[r²SCAN+rVV10] amorphous SiO2 surface with 4.1 OH groups per nm², band of the bend of OH bonded to Si (mixed with the Si-O stretch of OH bonded to Si; the lower in wavenumber of 2 such; one mode per cell) at the reacting site before the step O-H* + O-SiH3* → (O)2SiH2* + H2 (earlier: SiH3(NiPr2) binds at O-H and loses NiPr2 as HNiPr2), 1.5 nm² cell (remark: not checked against measurements; one small patch, and a learned potential made the glass): IR intensity per cell with the field normal to the surface = 160 km/mol